r2SCAN+rVV10 on r2SCAN geometries run on interstitially incorporated In in amorphous LaAlO3, charge state q = +3, electron chemical potential at midgap, average over the cells' most stable sites (remark: not checked against measurements; a learned potential made the glass) finished: insertion energy relative to bulk In = 0.58 eV, dissolution energy with respect to a free In atom = -2.06 eV
RPBE on r2SCAN geometries run on Ta4N3 [I4/mmm], In on N's site, vacancy-ordered rock-salt structure, the lowest of the inequivalent sites (remark: not checked against measurements) finished: In impurity formation energy, referenced to bulk In and N2 = 9.73 eV
optB86b-vdW on r2SCAN geometries run on MoC [P-6m2, #187], Ca_Mo defect, chemical potentials bounded by the elemental phases or spontaneous vacancy formation, competing compounds not considered (remark: not checked against measurements) finished: solution energy of Ca under Mo-rich conditions, relative to bulk Ca = 4.94 eV, solution energy of Ca under C-rich conditions, relative to bulk Ca = 4.49 eV
PBEsol on r2SCAN geometries run on an extra Sn atom in amorphous Mo2C, relaxed from the largest voids, mean over sites (remark: not checked against measurements; a learned potential made the glass) finished: insertion energy relative to bulk Sn = 1.98 eV
PBEsol on r2SCAN geometries run on Mo2C [Pbcn, #60], Pt_C defect, chemical potentials bounded by the elemental phases or spontaneous vacancy formation, competing compounds not considered (remark: not checked against measurements) finished: solution energy of Pt under Mo-rich conditions, relative to bulk Pt = 4.83 eV, solution energy of Pt under C-rich conditions, relative to bulk Pt = 5.44 eV
RPBE on r2SCAN geometries run on Ti2CN [I41/amd], Ga on C's site, an ordered alloy (remark: not checked against measurements) finished: Ga impurity formation energy, referenced to bulk Ga and diamond = 4.89 eV
RPBE on r2SCAN geometries run on Ti3SiC2 [P63/mmc, #194], Au_i defect (remark: not checked against measurements) finished: heat of solution of Au from bulk gold = 1.40 eV
r2SCAN+rVV10 run on vitreous Nb2O5, one N2 molecule, lowest-energy site in one cell, centered 2.77 Å from the nearest atom of the pristine glass, shortest contact N–O 2.78 Å (remark: not checked against measurements; a learned potential made the glass) finished: solution energy (relative to the free gas, negative if bound) = -0.24 eV, ZPE correction to the solution energy = 0.04 eV